Computed values

Formula & Symmetry & System & Functional & Remark & Result \\
\hline
a single Pt adatom on Si(111), with one H on each top Si atom & - & - & r2SCAN+rVV10 & this method missed its lab check on barriers; it lies within the top layers, so is no ordinary adatom; the saddle lies beneath the surface & E$_d$ (hopping, easiest direction) 0.475 eV \\
Cu(111) with no preadsorbed species & - & band of the symmetric N-C stretch of CH3 bonded to N (one mode per cell) at the reacting site after the step SiMe3(NMe2) → SiMe3* + NMe2*, slab model with a cell area of 0.9 nm² & rev-vdW-DF2 & not checked against measurements; the product may have lower forms & surface-normal component of the infrared intensity per cell 10 km/mol \\
a 4-layer stack of GaSe in AbbA BccB CbbC BccB stacking & - & sites lettered from the bottom, anions in capitals & LDA & not checked against measurements; the LDA lacks long-range dispersion & areal binding energy per interlayer interface 8.83 meV/Å^2 \\
amorphous indium gallium zinc oxide with an atomic ratio of In:Ga:Zn = 5:1:6 & - & Zn atom (bonded to 5 O at 1.89 to 2.37 Å), melt-quench model no. 7, without defects & LAK on r2SCAN geometries & such values missed their lab check; a learned potential made the glass & ⁶⁷Zn quadrupolar coupling constant C_Q -15.0 MHz \\
β-Ga2O3 & C2/m & Li on Ga's site next to interstitial H, charge 0, spin 1/2, on the Ga site with 4 O at a mean 1.84 Å, about C1 symmetry, nucleus: Ga with 4 O at 1.82 to 1.86 Å, 3.3 Å from the atom with the most spin & HSE & the isotropic part lacks core polarization & ⁶⁹Ga isotropic hyperfine coupling -16.1 MHz; Ga-69 dipolar hyperfine constant A$_{dip}$ (A∥ = A$_{iso}$ + 2A_dip) 0.48 MHz \\
Cl absorbed interstitially just under the Si-terminated Mo$_3$Si(110) surface & - & 1.5 Cl atoms/nm², lowest-energy site 2.15–4.3 Å below the surface & rev-vdW-DF2 & this method missed its lab check on pure metals & reaction energy for HCl(g) → Cl(absorbed) + ½ H$_2$(g) (negative if exothermic) 7.13 eV; energy referenced to chlorine adsorbed on the surface 8.17 eV \\
CH$_3$CH(CH$_3$)CH$_3$ on the Al/Cu-terminated (101) facet of the θ phase of CuAl$_2$ & - & - & optB88-vdW//rev-vdW-DF2 & the same calculation in rev-vdW-DF2 missed its lab check on binding energies & free energy of adsorption with harmonic vibrational contributions at 200 °C and 10 Pa 0.66 eV; free energy of adsorption with harmonic vibrational contributions at 300 °C and 10 Pa 0.87 eV; free energy of adsorption with harmonic vibrational contributions at 400 °C and 10 Pa 1.08 eV \\
α-PdCl$_2$ (110) surface & - & ligand transfer Cl* + Hacac → acac* + HCl, which hands acac to a top Pd atom (originally bonded to 4 Cl), in-plane supercell area: 1.55 nm2 & RPBE//r2SCAN+rVV10 & r2SCAN+rVV10 missed its lab check on barriers; a lower path may exist; the product has a lower form; the saddle may be that of another motion & overall energy barrier, desorption included (largest energy rise from any state to any later state) 2.08 eV \\
rhombohedral yttrium oxide fluoride & - & $\mathrm{K_{Y}}$ defect & DD-RSH-CAM & this charge state isn't settled & distance between K and its nearest neighbor F in the +4 charge state 2.40 angstrom; K dopant offset from the lattice site at q = +4 0.22 angstrom; distance between K and its nearest neighbor O in the +3 charge state 2.48 angstrom; K dopant offset from the lattice site at q = +3 0.17 angstrom; distance between K and its nearest neighbor F in the +2 charge state 2.48 angstrom; K dopant offset from the lattice site at q = +2 0.12 angstrom \\
gaseous GaH(NMe2)2 & - & name: bis(dimethylamido)hydridogallium & binary-encounter-Bethe (BEB) theory on G0W0 levels//ωB97X-D3(BJ) & this method missed its lab check & maximum of the total ionization cross section σ$_{ion}$(E) for electron collisions 20.8 Å² \\
α-diarsenic triselenide & - & $\mathrm{Au_{As}}$ defect, 4e Wyckoff site, 3 Se neighbours, mean distance 2.43 Å & DD-RSH-CAM & - & distance between Au and its nearest neighbor Se in the -2 charge state 2.45 angstrom; Au dopant offset from the lattice site at q = -2 1.30 angstrom \\
ordered Mg$_{0.125}$Zn$_{0.875}$Se & F$\bar{4}$3m & $\mathrm{Ag_{Mg}}$ defect, alloy with ordered site occupancies & HSE & - & distance between Ag and its nearest neighbor Se in the +1 charge state 2.52 angstrom; Ag dopant offset from the lattice site at q = +1 0.03 angstrom; distance between Ag and its nearest neighbor Se in the 0 charge state 2.55 angstrom; Ag dopant offset from the lattice site at q = 0 0.02 angstrom; distance between Ag and its nearest neighbor Se in the -1 charge state 2.56 angstrom; Ag dopant offset from the lattice site at q = -1 0.02 angstrom \\
Si0.5Ge0.5(100)-(2×1), with one H on each dimer atom & - & band of the Ge-H stretch of GeH bonded to Ge and two Si (one mode per cell) at the reacting site before the step Si-H* + Hf(NEtMe)4 → Si-Hf(NEtMe)3* + HNEtMe, 1.2 nm² cell & rev-vdW-DF2 & not checked against measurements; one random arrangement of the alloy & surface-normal component of the infrared intensity per cell 18 km/mol \\
monoclinic hafnium(IV) oxide & P2$_1$/c & $\mathrm{Nb_{Hf}}$–$\mathrm{Sr_{Hf}}$ pair, energetically preferred configuration in each charge state & DD-r2SCAN & the pair may not be bound; not checked against measurements & E(2−/3−) - E$_{VBM}$ 5.50 eV; pressure coefficient of the (-2/-3) charge transition level with respect to the valence band edge 39 meV/GPa; rate of change with pressure of E$_C$ − E$_T$ for the (-2/-3) level -31 meV/GPa \\
PbTiO$_3$ with the perovskite structure & - & epitaxial (110) film, 0% in-plane biaxial strain, P1 symmetry & GGA-PBEsol & not checked against measurements & lowest non-acoustic phonon frequency at the gamma point (20-atom cell, LO-TO splitting omitted) 45 1/cm; max. optical phonon freq. at Γ (20-atom cell, no NAC) 798 1/cm \\
monoclinic zirconium(IV) oxide & P2$_1$/c & $\mathrm{Os_{Zr}}$ defect, charge -3, spin 1/2, about C1 symmetry, nucleus: Zr with 7 O at 2.06 to 2.22 Å, 3.55 Å from the atom with the most spin & r2SCAN on HSE06 geometries & hardly checked against measurements for such a metal; this charge is never the stable one; the isotropic part is numerically unsure by about 3 MHz; the isotropic part lacks core polarization; in a test radical the isotropic part was over 25% off the all-electron value & a$_{iso}$(⁹¹Zr) -5.45 MHz \\
F at the Σ3 (112)[1-10] symmetric tilt grain boundary in fcc Al & - & substituting for Al, 5.12 solute atoms per nm² & r²SCAN & the solute changed the boundary's structure & nearest-neighbour F–Al spacing (minimum) 1.83 angstrom; change in grain boundary normal expansion with respect to the clean boundary -0.31 angstrom \\
4H-carborundum & - & $\mathrm{Ge_{Si}}$–$\mathrm{S_{C}}$ pair, on the C h site and the Si h site, net spin polarization 1 μB in the +1 charge state and 0 μB in the 0 charge state & r²SCAN & the pair isn't bound at some charges; such values missed their lab check & PL FWHM (0 K, hole capture, initial charge 0) 0.46 eV \\
transfer of one H atom from adsorbed cyclo[CH$_2$CHCHCHCHCH] to the Pt(111) surface to leave adsorbed C$_6$H$_6$ & - & - & optB88-vdW//rev-vdW-DF2 & not checked against measurements & reaction energy for separately adsorbed reactants and products -0.26 eV \\
the reaction cyclo[CH(SiCl3)CHCHCHCH]* → (Cp)* + SiCl3* on Sc/Si-terminated ScSi(010) (axes c < a < b) & - & - & harmonic transition-state theory on r2SCAN+rVV10//rev-vdW-DF2 & the same calculation in rev-vdW-DF2 missed its lab check on barriers; no saddle was found on the path & log₁₀ of the forward rate constant k$_f$ (s⁻¹) at 200 °C 13.0; log₁₀ of the forward rate constant k$_f$ (s⁻¹) at 300 °C 13.1; log₁₀ of the forward rate constant k$_f$ (s⁻¹) at 400 °C 13.1; log10 of the site-normalized backward rate constant in s⁻¹ at unit coverages, 300 °C -7.6; log₁₀ of the surface reaction probability per collision from the gas phase at 300 °C 0.0 \\
cleavage of the Si-N bond in Si(NH$_2$)$_2$(OH)-NHSiH$_3$, a cluster model of silicon nitride, by NH$_2$OH via its O atom, in water & - & explicit solvation by 3 further H2O, 1 mol dm⁻³ etchant, by an associative mechanism & LC-ωPBE-D3(BJ)/SMD//B3LYP-D4 & this method missed its lab check & Gibbs energy of the third reaction intermediate (adduct) minus the summed Gibbs energies of the individual reactants at 25 °C 42.6 kJ/mol \\
cubic GaP & - & Tc at the Ga position, charge -1, spin 1/2, about C3v symmetry, nucleus: P with 4 Ga at 2.35 to 2.36 Å, 5.88 Å from the atom with the most spin, mean of 3 alike & DD-PBE0 on HSE06 geometries & - & local spin population from Voronoi analysis 0.009 electrons \\
EtOH adsorbed on hydroxylated tetragonal SrTiO3(001), SrO-ended, with 3.3 OH that bridge two Sr and 3.3 lattice OH per nm² & - & coverage 0.83 per nm², reacted: split into C2H5O (on Sr) and H (on O), 1 O-H bond opened & HSE06-D3//r2SCAN+rVV10 & not checked against measurements; the real surface's reconstruction is left out; the surface is metastable, as it has a lower form; other products may be lower & reaction energy for chemisorption from the gas, with reaction at the surface (negative = exothermic) -1.24 eV \\
mono-H-terminated Ge(110), one H per top-layer Ge & - & etch step F(g) → F (on the site's own Ge), with the surface's Ge-Ge parted (the first reaction of F• near the Ge-Ge chain bond of (*Ge)(*GeH)GeF2; once the site has reacted with 1 HF), in-plane supercell area: 1.36 nm2 & r2SCAN+rVV10 & not checked against measurements & ΔE$_{rxn}$ (separated reactants → product) -3.52 eV \\